First-principles data

* (010)-oriented monoclinic La₃PtCu surface (C2/m), 4.0 Å film: DFT-r2SCAN density of electronic states g(E) within roughly 0.2 eV on either side of the Fermi level 1.420 states/eV per atom
* triclinic TlAsS₂ (P1̄), sheet, 2 layers: r²SCAN+rVV10 cleavage energy 0.42 J/m^2
* (112̄0)-oriented trigonal Hf₂NiCu₃Ga₂ surface (P3m1), 6.2 Å film: HSEsol (remark: doubtful: it includes the strain energy of another functional's geometry) γ_surf 2.10 J/m^2
* YSc₂Ni₃, (110) film, about 9 Å thick, with Ti for the outermost Sc: DFT-PBEsol avg. NN distance rNN 2.456 angstrom, thickness d from the bottommost to the topmost atom 7.366 angstrom, nearest-neighbor distance between a substituted site and the rest of the film 2.308 angstrom
* CsAgS3 (C2/c): r²SCAN+D3(BJ) electron band mass 0.47 mₑ
* monoclinic PdTeI₂ (P2₁/m): rev-vdW-DF2 (remark: doubtful: this method may have relaxed the cell to another structure than the given one) density of electronic states g(E) within roughly 0.2 eV on either side of the Fermi level 0.113 states/eV per atom
* monoclinic Au₅In (P2/m), neutral Au vacancy (V_Au) (site 2 of 3), 36-atom cell: r²SCAN+D4 density of electronic states g(E) within roughly 0.4 eV on either side of the Fermi level 0.293 states/eV per atom
* triclinic ordered Mg₂In₂.₅Ga₀.₅ (P1̄), neutral In vacancy (V_In) (next to 1 Ga, 4 In and 7 Mg), 30-atom cell, from the pure elements: SevenNet-l3i5 (machine-learned potential) defect formation energy 0.47 eV